rev-vdW-DF2//r2SCAN+rVV10 run on OH-terminated amorphous SiO2 (4.1 OH nm⁻²), inhibitor layer of benzotriazole (bound by benzotriazole + OH* → C6H4N3* + H2O), 1.45 nm² supercell (remark: r2SCAN+rVV10 missed its lab check on layers' densities and losses; one patch of a glass that a learned potential made; the full layer is unfavourable at 200 °C and 100 Pa; the slab has a lower form) finished: full-layer coverage, until sites run out or further molecules gain over 0.6 eV less than the first = 2.1 molecules per nm²